## H-Si(110) surface with each top Si atom singly terminated, etch step (*Si)(*SiH)2Si(OH) + HF(g) → (*Si)(*SiH)SiF(OH) + *SiH2 (HF breaking the Si-Si chain bond), periodic slab with a lateral area of 1.25 nm²
HSE06-D3(BJ)//r2SCAN+rVV10 results
remark: not checked against measurements
adsorption energy ΔE_ads of the unreacted species (more negative = more strongly bound): -0.43 eV
reaction energy ΔE_r (product relative to isolated reactants): -0.10 eV

## OH-terminated α-cristobalite SiO₂(101) with 4.9 OH nm⁻² as single silanols, reaction O-SiH(NMe2)2* + NH2 → O-SiH(NMe2)(NMeCH2)* + NH3 (hydrogen abstraction by a radical; following O-H* + SiH(NMe2)3 → O-SiH(NMe2)2* + HNMe2; the grafted Si is bonded to one O of the surface), periodic cell with a 1.63 nm² cross section
HSE06-D3(BJ)//r2SCAN+rVV10 results
remark: not checked against measurements; no other adsorption site was searched
binding energy of the reactant to the surface (negative if bound): -0.23 eV